Simulation summary

* the reaction CH3CH2OH* + N(CH3)2* → HN(CH3)2* + CH3CH2O* on Mo(110): rev-vdW-DF2 (remark: not checked against measurements) reaction energy (each species adsorbed separately) -0.86 eV
* elementary step RuO2* → RuO* + O* on I-covered Ru(0001) with 5.9 preadsorbed I atoms per nm², 1.02 nm² surface supercell: RPBE//rev-vdW-DF2 (remark: this method puts whole depositions too far uphill) reaction energy (each species adsorbed separately) -0.54 eV